Calculated properties

Crystal  Symmetry  Functional  Spectral extent of optical hyperbolicity [eV]  Mean interband ε″ (800–2500 nm)
Zr3Co  Cmcm  DFT-r2SCAN  0.00  52
MgGa9Al2  P6/mmm  DFT-r2SCAN  0.00  117
ZnGaAl5  P4/mmm  DFT-r2SCAN  0.00  65
ScGe3  Cmcm  DFT-r2SCAN  0.00  43
Y3Ni7Ge4  C2/m  DFT-r2SCAN  0.00  39
BaIrGe2  Cmcm  DFT-r2SCAN  0.00  28
Sc3Ir2CuAl3  P-62m  DFT-r2SCAN  0.00  36
copper germanide  I4/mmm  DFT-r2SCAN  0.00  41
ZrNiCd  Cmcm  DFT-r2SCAN  0.00  33
Ca2PtIn8  P4/mmm  DFT-r2SCAN  0.00  56
EuAg5In  Pnma  DFT-r2SCAN  0.00  50
SmCo9Si4  I4/mcm  DFT-r2SCAN  0.00  47
Sr2PdIn8  P4/mmm  DFT-r2SCAN  0.00  60
Ce2Zn5Sn  Cmcm  DFT-r2SCAN  0.00  36
Ca3Pd4Sb2  C2/m  DFT-r2SCAN  0.20  25
Sr2Pd5Ag12  R-3m  DFT-r2SCAN  0.00  29
LaCu2In5  Immm  DFT-r2SCAN  0.00  51
CaLaAg2  P4/mmm  DFT-r2SCAN  0.00  23
MgPt7Ge2Bi2  I4/mmm  DFT-r2SCAN  0.00  52
Sc4InSnN2  P-6m2  DFT-r2SCAN  0.00  28
Mg2Rh5AgB2  P4/mbm  DFT-r2SCAN  0.00  30
Sr2Pt3SnGe4  P-4m2  DFT-r2SCAN  0.00  34
CaCu  R-3m  r2SCAN+rVV10  0.00  25
triiron aluminide  P6_3/mmc  DFT-r2SCAN  0.00  34